DFT results

Task: estimate the r²SCAN+rVV10 result for the (10-11) surface of Cr2Mn (P-3m1) (9.9 Å film).
Answer: density of electronic states g(E) within roughly 0.2 eV on either side of the Fermi level 1.230 states/eV per atom

Q: What does r2SCAN meta-GGA give for the (10-10) surface of Y2Fe3Si (P63/mmc) (13.2 Å film)?
A: The density of electronic states g(E) within roughly 0.2 eV on either side of the Fermi level is 0.744 states/eV per atom and the spin polarization P close to the Fermi level is -59.31 %.

Q: What does r²SCAN+SOC give for the (001) surface of SnNb2 (I4/mmm) (13.6-Å-thick slab)?
A: The density of electronic states g(E) within roughly 0.2 eV on either side of the Fermi level is 0.896 states/eV per atom.

Q: What does vdW-DF3-opt2 give for GeSeTe (C2/m)?
A: The density of electronic states g(E) within roughly 0.2 eV on either side of the Fermi level is 0.435 states/eV per atom.

Task: estimate the DFT (PBEsol) result for ZnAu2Mg3 (P4/mmm).
Answer: density of electronic states g(E) within roughly 0.2 eV on either side of the Fermi level 0.275 states/eV per atom, c11 78.69 GPa, c12 83.29 GPa, c13 70.08 GPa, c33 89.91 GPa and c44 54.67 GPa

Task: estimate the DFT (PBEsol) result for the (110) surface of Pt3Ni (Pmmm) (4.4 Å film).
Answer: density of electronic states g(E) within roughly 0.2 eV on either side of the Fermi level 1.883 states/eV per atom and largest single-site spin moment (m_max) 0.828 Bohr magnetons

Q: What does SCAN+rVV10 give for the (0001) surface of Ni3Ta (R-3m) (12.8-Å-thick slab)?
A: The density of electronic states g(E) within roughly 0.2 eV on either side of the Fermi level is 0.393 states/eV per atom.

Task: estimate the SCAN+rVV10 result for a (0001)-oriented slab of Zn3Ti (~8 Å thick).
Answer: density of electronic states g(E) within roughly 0.2 eV on either side of the Fermi level 0.773 states/eV per atom

Task: estimate the MS1 result for the (100) surface of PdIr8 (I4/mmm) (8.1-Å-thick slab).
Answer: density of electronic states g(E) within roughly 0.2 eV on either side of the Fermi level 1.202 states/eV per atom

Q: What does HSE06 hybrid DFT give for the (110) surface of AlZnY2 (Fm-3m) (10.0-Å-thick slab)?
A: The density of electronic states g(E) within roughly 0.2 eV on either side of the Fermi level is 0.683 states/eV per atom.

Task: estimate the DFT (PBEsol) result for the (100) surface of BiCuO3 (Pnma) (6.6-Å-thick slab).
Answer: density of electronic states g(E) within roughly 0.2 eV on either side of the Fermi level 0.562 states/eV per atom

Task: estimate the r2SCAN meta-GGA result for the (110) surface of Rh3TaTi2 (P4/mmm) (8.2-Å-thick slab).
Answer: density of electronic states g(E) within roughly 0.2 eV on either side of the Fermi level 0.889 states/eV per atom